With MACE-MPA-0 (machine-learned potential), we obtain for the (10-10) surface of Zr3Ru3VSi2 (space group P-62m) (17.2 Å film) a surface energy σ of 2.4 J/m^2.

Calculations on the (110) facet of cubic nickel disilicide (NiSi$_{2}$) (space group Fm-3m, No. 225) (11.5 Å thick) with revPBE (remark: doubtful: it includes the strain energy of another functional's geometry) yield a surface energy σ of 1.0 J/m^2.

In the lab, Cd (phase not stated) shows a mean surface energy of 0.67 J/m² (573 K). Calculations on a hcp cadmium metal(10-10) slab (10.2 Å thick) with CHGNet 0.3.0 (machine-learned potential) yield a surface energy σ of 0.2 J/m^2.

With PET-OMAD-S (machine-learned potential), we obtain for the (11-20) facet of rhombohedral cadmium tin phosphide (CdSnP$_{2}$) (space group R3m, No. 160) (8.5 Å thick) a surface energy σ of 0.6 J/m^2.

Calculations on a hexagonal NaHg$_{2}$(10-10) slab (space group P6/mmm, No. 191) (9.0 Å thick) with DFT-PBE yield a surface energy σ of 0.4 J/m^2.

Calculations on a tetragonal RuPd$_{2}$NiGe$_{2}$(001) slab (space group P-4m2, No. 115) (19.2 Å thick) with DFT-PBEsol yield a surface energy σ of 1.4 J/m^2.

With DFT-PBE, we obtain for an ilmenite-type MnNiO$_{3}$(0001) slab (4.6 Å thick) (remark: not the ground state; doubtful) a surface energy σ of 0.8 J/m^2.

Calculations on an orthorhombic PdNiGeSi(010) slab (space group Pmc2$_{1}$, No. 26) (11.9 Å thick) with PET-OMat-S (machine-learned potential) yield a surface energy σ of 1.3 J/m^2.

With DFT-PBE, we obtain for a rhombohedral ordered GeS$_{0.5}$Te$_{0.5}$(11-20) slab (space group R3m, No. 160) (8.0 Å thick) (remark: doubtful: it includes the strain energy of another functional's geometry) a surface energy σ of 0.1 J/m^2.

With DFT (LDA), we obtain for a rhombohedral Cd$_{2}$Zn$_{3}$S$_{3}$Se$_{2}$(11-20) slab (space group R3m, No. 160) (3.9 Å thick) a surface energy σ of 0.4 J/m^2.

With DFT-PBEsol, we obtain for an orthorhombic ordered Hf$_{0.5}$Zr$_{0.5}$O$_{2}$(010) slab (space group Pmmn, No. 59) (7.1 Å thick) a surface energy σ of 1.1 J/m^2.

Calculations on the (11-20) surface of ScTiCN (space group R3m) (6.2 Å film) with PET-OMAD-S (machine-learned potential) yield a surface energy σ of 2.8 J/m^2.

With PBE+D4, we obtain for a trigonal ordered In$_{0.5}$Ga$_{0.5}$N(11-20) slab (space group P3m1, No. 156) (6.7 Å thick) (remark: doubtful: it includes the strain energy of another functional's geometry) a surface energy σ of 1.6 J/m^2.

Calculations on a rhombohedral Y$_{2}$Ni$_{2}$BiSb(11-20) slab (space group R3m, No. 160) (4.5 Å thick) with PET-OMat-S (machine-learned potential) yield a surface energy σ of 1.0 J/m^2.

In the lab, Al2O3 (phase not stated) shows a mean surface energy of 0.905 J/m² (face). Calculations on a θ-aluminium oxide(100) slab (space group C2/m, No. 12) (11.6 Å thick) with MACE-MPA-0 (machine-learned potential) yield a surface energy σ of 0.6 J/m^2.

With r²SCAN+rVV10, we obtain for an orthorhombic IrNiGeSi(110) slab (space group Pmm2, No. 25) (6.8 Å thick) (remark: doubtful: it includes the strain energy of another functional's geometry) a surface energy σ of 1.3 J/m^2.

With DFT-r2SCAN, we obtain for the (0001) surface of hcp Gd (space group P63/mmc) (8.7 Å film) (remark: doubtful: it includes the strain energy of another functional's geometry) a surface energy σ of 0.9 J/m^2.

With SevenNet-l3i5 (machine-learned potential), we obtain for a β-GaAlO$_{3}$(001) slab (22.2 Å thick) a surface energy σ of 1.1 J/m^2.

Calculations on a monoclinic Al$_{3}$PAs$_{2}$(010) slab (space group Cc, No. 9) (6.0 Å thick) with PET-MAD-S 1.6 (machine-learned potential) yield a surface energy σ of 1.0 J/m^2.

Calculations on an orthorhombic ordered WGe$_{0.5}$Si$_{1.5}$(010) slab (space group Amm2, No. 38) (4.6 Å thick) with DFT-PBE yield a surface energy σ of 2.0 J/m^2.

Calculations on a tetragonal TaMo$_{4}$(110) slab (space group I4/m, No. 87) (5.0 Å thick) with PET-OMAD-S (machine-learned potential) yield a surface energy σ of 3.3 J/m^2.

Calculations on the (010) surface of SnGeSeTe (space group R3m) (6.3 Å film) with optB88-vdW (remark: doubtful: it includes the strain energy of another functional's geometry) yield a surface energy σ of 0.5 J/m^2.

Calculations on the (100) surface of LiSr2ReO6 (space group I4/m) (11.0 Å film) with MACE-MPA-0 (machine-learned potential) yield a surface energy σ of 0.9 J/m^2.

Calculations on a monoclinic Hg$_{4}$S$_{2}$SeTe(010) slab (space group Cm, No. 8) (4.3 Å thick) with MACE-MPA-0 (machine-learned potential) yield a surface energy σ of 0.1 J/m^2.